[r2SCAN] Ag1 Pd2 Sn1 (P4/mmm, No. 123): lowest optical phonon at the zone centre (negative if imaginary) = 68.20 cm⁻¹
[r2SCAN+D3(BJ)] C10H7Sb3 (P-1), at 1.5 GPa: lowest optical phonon at the zone centre (negative if imaginary) = 27.45 cm⁻¹
[HSE12s] Ge2 Ni2 Ru1 Ti1 (P4mm, No. 99): lowest optical phonon at the zone centre (negative if imaginary) = 24.67 cm⁻¹
[MACE-MPA-0+D3(BJ) (machine-learned potential)] HgIn4As4Te (R3m): lowest optical phonon at the zone centre (negative if imaginary) = 14.82 cm⁻¹
[r2SCAN] Hg2ZnSTe2 (I-4m2): lowest optical phonon at the zone centre (negative if imaginary) = 23.03 cm⁻¹
[PBEsol] Ag3 H1 Se1 (Pm-3m, No. 221): lowest optical phonon at the zone centre (negative if imaginary) = -111.9 cm⁻¹
[SevenNet-l3i5 (machine-learned potential)] Al2 Ge1 O1 (I-42d, No. 122): lowest optical phonon at the zone centre (negative if imaginary) = 97.87 cm⁻¹
[SevenNet-0 (machine-learned potential)] F6 Sn1 Zn2 (P-62m, No. 189): lowest optical phonon at the zone centre (negative if imaginary) = 71.83 cm⁻¹
[PBEsol] C2 Ga1 In1 Zr4 (R-3m, No. 166): lowest optical phonon at the zone centre (negative if imaginary) = 60.34 cm⁻¹
[PBEsol] ZnGaAlS4 (I-4), at 0.5 GPa: lowest optical phonon at the zone centre (negative if imaginary) = 104.8 cm⁻¹
[MACE-MPA-0 (machine-learned potential)] Ir1 Mg1 O6 Zn2 (R3, No. 146): lowest optical phonon at the zone centre (negative if imaginary) = 84.67 cm⁻¹
[MACE-MPA-0 (machine-learned potential)] Co1 Fe3 Nb2 (R-3m, No. 166): lowest optical phonon at the zone centre (negative if imaginary) = 106.3 cm⁻¹